compound	theory	remark	result
W (110) (Im-3m) on ScAlN2 (110) (Pmc21) [wurtzite (10-10)]	r2SCAN+rVV10	this method failed a lab check: work of separation	work of separation 2.59 J/m²
GeSe (100) (Pnma) on InSb (110) (F-43m)	r2SCAN+rVV10	-	work of separation 0.27 J/m²; shortest distance across 3.14 Å; interface dipole 0.25 eV
PbZrO3 (100) (Pbam) on MoS2 (0001) (R3m)	r2SCAN+rVV10	-	work of separation 0.31 J/m²; shortest distance across 2.88 Å; interface dipole -0.02 eV
Ti5Te4 (110) (I4/m) on InNbO4 (010) (P2/c)	r2SCAN+rVV10	this method failed a lab check: work of separation	work of separation 1.12 J/m²
Sb(0001) on BeO(11−20) (wurtzite structure)	r2SCAN+rVV10	this method failed a lab check: a work of adhesion's change between two substrates	work of separation 0.24 J/m²; work of adhesion (at most twice the metal's surface energy) 0.24 J/m²; contact angle 102 degrees
Cmc21 WP2(010) on I-42m Cu2HgSiTe4(001)	r2SCAN+rVV10	this method failed a lab check: work of separation	work of separation 0.59 J/m²
Fddd TiGe2(111) on Pnma Sr2Ge(100)	r2SCAN+rVV10	this method failed a lab check: work of separation	work of separation 1.47 J/m²
Fm-3m Ni(100) on Fm-3m TaN(100)	r2SCAN+rVV10	-	work of separation 3.37 J/m²; shortest distance across 2.23 Å; contact potential 1.90 eV